crystal, symmetry, system, functional, remark, result
AgAlO2, P63/mmc, "F on O's site, in equilibrium with the phases into which the crystal would decompose", r2SCAN with HSE06 band edges, further charges may be stable, formation energy E_f of the defect with charge +1 for a Fermi level at the top of the valence band -0.11 eV
CuHg2BS4, "I-4, no. 82", "V_Hg center, site 2c at 0 0.5 0.25, in the growth that favours it most", r2SCAN with HSE06 band edges, -, formation energy E_f of the defect with charge +2 for a Fermi level at the top of the valence band 1.02 eV; formation energy E_f of the defect with charge +1 for a Fermi level at the top of the valence band 1.93 eV; formation energy E_f of the defect with charge 0 for a Fermi level at the top of the valence band 1.76 eV; formation energy E_f of the defect with charge -1 for a Fermi level at the top of the valence band 1.83 eV; formation energy E_f of the defect with charge -2 for a Fermi level at the top of the valence band 1.96 eV
CuPt-ordered GaAs0.5P0.5, "R3m, no. 160", "C_As center, in the growth that favours it most", r2SCAN with HSE06 band edges, -, formation energy E_f of the defect with charge 0 for a Fermi level at the top of the valence band 2.03 eV; formation energy E_f of the defect with charge -1 for a Fermi level at the top of the valence band 2.07 eV
ZnIn2TeSe3, P1, "In vacancy, site 1a at 0.49 0.52 0.0, in the growth that favours it most", r2SCAN+rVV10 with HSE06 band edges, further charges may be stable, formation energy E_f of the defect with charge +3 for a Fermi level at the top of the valence band 2.37 eV; formation energy E_f of the defect with charge +2 for a Fermi level at the top of the valence band 2.18 eV; formation energy E_f of the defect with charge +1 for a Fermi level at the top of the valence band 2.34 eV; formation energy E_f of the defect with charge 0 for a Fermi level at the top of the valence band 2.88 eV; formation energy E_f of the defect with charge -1 for a Fermi level at the top of the valence band 3.39 eV; formation energy E_f of the defect with charge -2 for a Fermi level at the top of the valence band 4.22 eV
Mg2Pt3O8, C2/m, "F on O's site, site 4i at 0.4 0 0.63, in equilibrium with the phases into which the crystal would decompose", r2SCAN with HSE06 band edges, further charges may be stable, formation energy E_f of the defect with charge +1 for a Fermi level at the top of the valence band 0.73 eV; formation energy E_f of the defect with charge 0 for a Fermi level at the top of the valence band 2.21 eV; formation energy E_f of the defect with charge -1 for a Fermi level at the top of the valence band 4.46 eV
BiSb3Te6, "Cm, no. 8", "F_Te center, site 2a at 0.41 0 0.8, in the growth that favours it most", r2SCAN+rVV10 with HSE06 band edges, further charges may be stable, formation energy E_f of the defect with charge +1 for a Fermi level at the top of the valence band 1.12 eV; formation energy E_f of the defect with charge 0 for a Fermi level at the top of the valence band 1.56 eV; formation energy E_f of the defect with charge -1 for a Fermi level at the top of the valence band 1.92 eV; formation energy E_f of the defect with charge -3 for a Fermi level at the top of the valence band 2.65 eV
Ag2InGaS4, I-4, "Cr on Ga's site, in the growth that favours it most", r2SCAN with HSE06 band edges, further charges may be stable, formation energy E_f of the defect with charge +1 for a Fermi level at the top of the valence band 0.37 eV; formation energy E_f of the defect with charge 0 for a Fermi level at the top of the valence band 1.18 eV; formation energy E_f of the defect with charge -1 for a Fermi level at the top of the valence band 2.90 eV; formation energy E_f of the defect with charge -2 for a Fermi level at the top of the valence band 5.64 eV
ordered GeTe0.5Se0.5, "R3m, no. 160", "V_Se center, in the growth that favours it most", r2SCAN+rVV10 with HSE06 band edges, further charges may be stable, formation energy E_f of the defect with charge +2 for a Fermi level at the top of the valence band 2.07 eV; formation energy E_f of the defect with charge 0 for a Fermi level at the top of the valence band 1.83 eV; formation energy E_f of the defect with charge -1 for a Fermi level at the top of the valence band 1.84 eV; formation energy E_f of the defect with charge -2 for a Fermi level at the top of the valence band 1.88 eV
spinel ZnGa2O4, Fd-3m, "O vacancy, in the growth that favours it most", r2SCAN with HSE06 band edges, further charges may be stable, formation energy E_f of the defect with charge +2 for a Fermi level at the top of the valence band -4.18 eV; formation energy E_f of the defect with charge +1 for a Fermi level at the top of the valence band -1.15 eV; formation energy E_f of the defect with charge 0 for a Fermi level at the top of the valence band 1.85 eV
AgMg2AlTe4, "I-42m, no. 121", "Si_Al center, in the growth that favours it most", r2SCAN+rVV10 with HSE06 band edges, -, formation energy E_f of the defect with charge +1 for a Fermi level at the top of the valence band -0.45 eV; formation energy E_f of the defect with charge 0 for a Fermi level at the top of the valence band 1.23 eV; formation energy E_f of the defect with charge -1 for a Fermi level at the top of the valence band 3.09 eV; formation energy E_f of the defect with charge -2 for a Fermi level at the top of the valence band 6.29 eV
BaZrO3, I4/mcm, "interstitial O, in the growth that favours it most", r2SCAN with HSE06 band edges, further charges may be stable, formation energy E_f of the defect with charge 0 for a Fermi level at the top of the valence band 2.08 eV; formation energy E_f of the defect with charge -1 for a Fermi level at the top of the valence band 4.73 eV; formation energy E_f of the defect with charge -2 for a Fermi level at the top of the valence band 7.12 eV
CuGa3As2Se2, "P-4m2, no. 115", "Se_As center, in the growth that favours it most", r2SCAN with HSE06 band edges, -, formation energy E_f of the defect with charge +1 for a Fermi level at the top of the valence band -0.07 eV; formation energy E_f of the defect with charge 0 for a Fermi level at the top of the valence band 0.90 eV